First-principles data

* O_ad on TiSi(210) (mixed Si/Ti termination), axes b < c < a, the most weakly bound atom of an adsorbed layer of 5.1 O atoms/nm² (5 per cell), with the others left on the surface, most stable site: rev-vdW-DF2 vertical offset of O above the highest atoms of the clean substrate 0.80 Å, d$_{min}$(O–Si) 1.72 Å, d$_{min}$(O–Ti) 2.00 Å, minimum separation between this O and the remaining O adatoms 2.39 Å, net Bader charge of O -1.37 e